Calculations on Ga2AlZn3Au6Sr3 [F222] with r2SCAN yield a mean distance from Al to its 4 nearest neighbours of 2.572 Å.
Calculations on N substituting for S (site 5 of 10) in Ta2NbMo2S10 [P1] (1 in 20) with MACE-MPA-0 (machine-learned potential) (remark: doubtful: it includes the strain energy of another functional's geometry) yield a substitution energy of 1.4 eV.